Simulation summary

PdNi<sub>2</sub> in Immm, orthorhombic by r2SCAN → net spin moment 0.63 μB per atom
U<sub>2</sub>SbN<sub>2</sub> in I4/mmm, tetragonal by LDA → net spin moment 0.60 μB per atom
Y3TiO6 in R3 by r2SCAN → net spin moment 0.10 μB per atom
(1 1 0)-oriented Co<sub>3</sub>Cu surface in P4/mmm, tetragonal, 7.0 Å film by HSE06 (remark: doubtful: the cells may be in different spin or electronic states, so their differences needn't come from the stated change) → net spin moment 1.46 μB per atom
(10-10)-oriented EuCdSn surface in P6<sub>3</sub>mc, hexagonal, 4.2 Å film by LDA+U+SOC → net spin moment 2.36 μB per atom
Cr2CoC in Pnma, (010) surface, 9.7 Å film by LDA → net spin moment 0.24 μB per atom
(1 0 0)-oriented FeSO<sub>4</sub> surface in Pmn2<sub>1</sub>, orthorhombic, 5.9 Å film by PBEsol (remark: not the ground state) → net spin moment 0.67 μB per atom
(1 0 0)-oriented Co<sub>2</sub>PtNi<sub>3</sub>Al<sub>6</sub> surface in P2/m, monoclinic, 18.3 Å film by AM05 → net spin moment 0.03 μB per atom
FePd3 in R-3m, (11-20) surface, 6.8 Å film by LDA → net spin moment 0.97 μB per atom
(1 0 0)-oriented InNiO<sub>3</sub> surface in Pnma, orthorhombic, 10.6 Å film by r²SCAN+rVV10 → net spin moment 0.20 μB per atom
(0001)-oriented Mn<sub>3</sub>Ga<sub>4</sub> surface in R-3m, rhombohedral, 13.0 Å film by r2SCAN → net spin moment 1.15 μB per atom
(10-10)-oriented Mn<sub>3</sub>Rh<sub>2</sub>Pt surface in P-3m1, trigonal, 7.4 Å film by vdW-DF2 → net spin moment 2.11 μB per atom
MnCu4S5 in I-4, (100) surface, 16.2 Å film by BEEF-vdW → net spin moment 0.11 μB per atom
(0 1 0)-oriented NiWO<sub>4</sub> surface in P2/c, monoclinic, 5.6 Å film by r²SCAN+rVV10 (remark: not the ground state) → net spin moment 0.33 μB per atom
Nb4V2C3, (10-10) film, about 9 Å thick ({11-20} on the underlying hexagonal axes), with Ta for the outermost Nb by HISS → net spin moment 0.18 μB per atom
(1 0 1)-oriented Co<sub>2</sub>Cu<sub>2</sub>Al surface in I4/mmm, tetragonal, 8.2 Å film by HISS (remark: doubtful: the cells may be in different spin or electronic states, so their differences needn't come from the stated change) → net spin moment 0.74 μB per atom
Ca<sub>2</sub>AlCrF<sub>10</sub> in P-1, triclinic by MS0 → net spin moment 0.21 μB per atom
Mn<sub>2</sub>GeBr<sub>6</sub> in C2/m, monoclinic, 2D sheet, 2 layers by vdW-DF-C09 → net spin moment 1.11 μB per atom
Cu<sub>2</sub>CrSnS<sub>4</sub> in P-42m, tetragonal by HSE06 → net spin moment 0.50 μB per atom
strontium copper cobalt fluoride (SrCuCo2F8) in Cmmm by MVS → net spin moment 0.58 μB per atom
Ta3Mo2Rh, (010) film, about 13 Å thick ({110} on the underlying cubic axes), with Cr for the outermost Mo by HSE06 → net spin moment 0.35 μB per atom
(1 0 0)-oriented SmZn<sub>2</sub>Al<sub>2</sub> surface in I4/mmm, tetragonal, 6.2 Å film by PBEsol (remark: not the ground state) → net spin moment 1.23 μB per atom
MoIr2Co in I4/mmm, (100) surface, 7.6 Å film by mBEEF → net spin moment 0.48 μB per atom
CsRb<sub>2</sub>Cr<sub>3</sub>Se<sub>6</sub> in Cm, monoclinic by PBEsol+U → net spin moment 0.75 μB per atom
rutile CrO2 in P42/mnm by r2SCAN → net spin moment 0.67 μB per atom; vs measured: saturation moment per atom = 0.69 μB (0 K)
HfVS<sub>2</sub>Se<sub>2</sub> in Pm, monoclinic by rVV10 → net spin moment 0.18 μB per atom
ScMnGe in P4/nmm, (001) surface, 6.7 Å film by PBEsol+SOC → net spin moment 0.67 μB per atom
NbNi<sub>8</sub> in I4/mmm, tetragonal by optB86b-vdW+SOC → net spin moment 0.08 μB per atom
DyCuSb<sub>2</sub> in P4/nmm, tetragonal by MS-B86bl → net spin moment 1.17 μB per atom
Cs2IrFCl5 in I4mm, (100) surface, 7.1 Å film by PBEsol → net spin moment 0.11 μB per atom
(1 0 0)-oriented CoCrAs<sub>2</sub> surface in Pmn2<sub>1</sub>, orthorhombic, 10.4 Å film by PBEsol → net spin moment 0.58 μB per atom
LaGd<sub>3</sub>Cd<sub>12</sub> in P-6m2, hexagonal by HSE06 → net spin moment 1.39 μB per atom